Simulation summary

alpha-Al2O3 (space group R-3c), Ce on Al's site
functional: r2SCAN with HSE06 band edges
remark: such peaks were too low in GaN; not checked against measurements
emission peak if radiative (hole capture at charge 0): 3.24 eV

clean (0001) facet of Ru, inhibitor layer of trichloro(propyl)silane (bound by Si(nPr)Cl3 → SiC3H7Cl* + 2 Cl*), slab cell with a surface area of 1.57 nm²
functional: rev-vdW-DF2//r2SCAN+rVV10
remark: r2SCAN+rVV10 missed its lab check on layers' densities and losses; the first product reacted further
reaction energy per added molecule (from 0 to 0.6 per nm²): -3.79 eV
reaction energy per added molecule (from 0.6 to 1.3 per nm²): -3.71 eV
reaction energy per added molecule (from 1.3 to 1.9 per nm²): -2.82 eV